wurtzite AlN in P63mc, Pd on Al's site, charge +1, spin 1, about C3v symmetry, nucleus: N with 3 Al at 1.93 to 1.94 Å and 1 Pd at 2.00 Å, 2.0 Å from the atom with the most spin; r2SCAN on HSE06 geometries (remark: in a test radical the isotropic part was over 25% off the all-electron value); a_iso(¹⁴N) 1.14 MHz; ¹⁴N anisotropic hyperfine constant b (A∥ = a + 2b) -1.55 MHz
wurtzite gallium(III) nitride in No. 186, Be-Be pair (BeGa–BeGa), charge -1, spin 1/2, about Cs symmetry, nucleus: N with 1 Be at 1.83 Å and 3 Ga at 1.93 Å, 2.76 Å from the atom with the most spin; HSE06; a_iso(¹⁴N) 12.5 MHz; ¹⁴N anisotropic hyperfine constant b (A∥ = a + 2b) 3.15 MHz; ¹⁴N quadrupole coupling constant e²qQ/h -0.69 MHz; EFG asymmetry parameter η 0.32; Voronoi atomic spin population ρ 0.058 electrons; PAW-sphere s spin population of the atom 0.005 electrons
c-boron nitride, substitutional Cr impurity at the B site (CrB), charge -2, spin 5/2, about Td symmetry, nucleus: N with 4 B at 1.55 to 1.59 Å, 3.0 Å from the atom with the most spin, mean of 12 alike; PBEsol on HSE06 geometries; a_iso(¹⁴N) 1.84 MHz; ¹⁴N anisotropic hyperfine constant b (A∥ = a + 2b) 0.20 MHz; ¹⁴N quadrupole coupling constant e²qQ/h -0.17 MHz; Voronoi atomic spin population ρ 0.015 electrons
carbon in No. 227, N-O pair (NC–OC), charge 0, spin 1/2, about Cs symmetry, nucleus: N with 3 C at 1.44 to 1.46 Å, part of the defect, 2.98 Å from the atom with the most spin; PBEsol on HSE06 geometries; a_iso(¹⁴N) 5.22 MHz; ¹⁴N anisotropic hyperfine constant b (A∥ = a + 2b) 0.61 MHz; ¹⁴N quadrupole coupling constant e²qQ/h -7.55 MHz; Voronoi atomic spin population ρ 0.009 electrons
hexagonal lanthana, N-N pair (NO–NO), charge -1, spin 1/2, on the O site with 6 La at a mean 2.73 Å and the O site with 4 La at a mean 2.39 Å, about Cs symmetry, nucleus: N with 4 La at 2.34 to 2.39 Å, part of the defect, 3.12 Å from the atom with the most spin; HSE06 (remark: this charge is never the stable one); a_iso(¹⁴N) 2.98 MHz; ¹⁴N anisotropic hyperfine constant b (A∥ = a + 2b) 2.88 MHz; ¹⁴N quadrupole coupling constant e²qQ/h 0.79 MHz; EFG asymmetry parameter η 0.29; Voronoi atomic spin population ρ 0.055 electrons; PAW-sphere s spin population of the atom 0.002 electrons
beta-silicon nitride, substitutional Bi impurity at the Si site (BiSi), charge -2, spin 1/2, about Cs symmetry, nucleus: N with 2 Si at 1.67 Å and 1 Bi at 2.17 Å, 2.17 Å from the atom with the most spin; DD-PBE0 on HSE06 geometries; a_iso(¹⁴N) -1.28 MHz; ¹⁴N anisotropic hyperfine constant b (A∥ = a + 2b) 1.18 MHz; ¹⁴N quadrupole coupling constant e²qQ/h -1.51 MHz; Voronoi atomic spin population ρ 0.015 electrons
zircon-type hafnium orthosilicate, N-P pair (NO–PSi), charge +1, spin 1/2, about Cs symmetry, nucleus: N with 1 P at 1.63 Å and 2 Hf at 2.24 to 2.32 Å, part of the defect and with the most spin; PBEsol on HSE06 geometries; a_iso(¹⁴N) 17.6 MHz; ¹⁴N anisotropic hyperfine constant b (A∥ = a + 2b) 33.6 MHz; ¹⁴N quadrupole coupling constant e²qQ/h 4.68 MHz; Voronoi atomic spin population ρ 0.729 electrons
bixbyite In2O3 in Ia-3, N on O's site next to Zn on In's site, charge +2, spin 1, on the In site with 6 O at a mean 2.19 Å, about C1 symmetry, nucleus: N with 1 O at 1.26 Å and 1 Zn at 2.21 Å, part of the defect and with the most spin; HSE06; a_iso(¹⁴N) 19.2 MHz; ¹⁴N anisotropic hyperfine constant b (A∥ = a + 2b) -17.2 MHz; ¹⁴N quadrupole coupling constant e²qQ/h 1.88 MHz; EFG asymmetry parameter η 0.12; Voronoi atomic spin population ρ 1.219 electrons; PAW-sphere s spin population of the atom 0.028 electrons